Computed values

compound  symmetry  case  method  remark  substitution energy E_sub [eV]
MgHfSi2O7  C2  Cu substituting for Mg, 1 in 4  PBE  -  5.2
strontium titanate  R3m, #160  iron-for-titanium substitution, 1 in 7  r²SCAN+rVV10  doubtful  6.5
MoSn3S8  R-3m, #166  aluminum-for-tin substitution, 1 in 6  PET-OMat-S (machine-learned potential)  -  -1.2
fluorite calcium fluoride  -  sulfur-for-fluorine substitution, 1 in 32  SevenNet-0 (machine-learned potential)  -  5.8
rutile-type ruthenium dioxide  -  nitrogen-for-oxygen substitution, 1 in 16  r2SCAN  -  2.6
CdZn2In2O6  R3m, #160  gold-for-zinc substitution (site 1 of 2), 1 in 8  r2SCAN  -  4.5
NaCaHSiO4  P21, #4  magnesium-for-sodium substitution, 1 in 4  PBE  doubtful: it includes the strain energy of another functional's geometry  2.1
CoNiSi4  P4/nmm, #129  indium-for-silicon substitution (next to 4 Co), 1 in 32  LDA  -  1.9
Sr2GaTaO6  I4/m  N substituting for O (4-fold site), 1 in 18  PBEsol  -  5.2
Sn6C5Ge  P3m1, #156  nitrogen-for-carbon substitution (site 5 of 5), 1 in 15  rVV10  -  -0.5
Li2IrReO6  R3  Ta substituting for Re, 1 in 4  RPBE  doubtful: it includes the strain energy of another functional's geometry  -3.2
RuTe2  Pa-3  Sb substituting for Ru, 1 in 8  PET-OMat-S (machine-learned potential)  -  2.1
HgZn5SeTe5  P3m1, #156  gallium-for-zinc substitution (site 2 of 5), 1 in 15  PBEsol  doubtful  0.7
ordered AlTe0.25Se0.25S0.5  P3m1, #156  tin-for-aluminum substitution (site 3 of 4), 1 in 16  PBE+D3(BJ)  doubtful  1.0
ordered InP0.5Sb0.5  R3m, #160  sulfur-for-phosphorus substitution, 1 in 7  PBEsol  doubtful: it includes the strain energy of another functional's geometry  -0.3
ordered Mg0.875Zn0.125O  P2/m, #10  arsenic-for-oxygen substitution (site 4 of 4), 1 in 16  r²SCAN+D3(BJ)  doubtful: it includes the strain energy of another functional's geometry  11.1
TiSn3S8  R-3m, #166  phosphorus-for-sulfur substitution (next to 2 Sn and 1 Ti), 1 in 16  LDA  doubtful: it includes the strain energy of another functional's geometry  2.3
Ga4Al3As7  Cm, #8  silicon-for-aluminum substitution (site 2 of 3), 1 in 6  PBE  doubtful  1.6
InGa3As4  Amm2  Zn substituting for In, 1 in 4  PBEsol  doubtful: it includes the strain energy of another functional's geometry  0.3
Hf3S2Se2Te2  -  bismuth-for-tellurium substitution in a sheet, 1 in 6  PBEsol  -  1.7
A15 niobium-germanium  -  gallium-for-germanium substitution, 1 in 8  r2SCAN  -  0.4
Cs2AgAlCl6  Fm-3m, #225  tin-for-aluminum substitution, 1 in 4  PBEsol  -  2.2
Al3GaO6  Cm  Zn substituting for Al (site 1 of 3), 1 in 9  MACE-MPA-0 (machine-learned potential)  -  5.2
Pd5CdAs  P4/mmm  Pb substituting for As, 1 in 4  LDA  doubtful: it includes the strain energy of another functional's geometry  1.8